Calculated properties

Formula  Space group  Method  Density ρ [g/cc]  Cohesive energy (E_coh) [eV atom⁻¹]
hexagonal GaIn₂NiO₆  #187  r2SCAN  6.68  4.60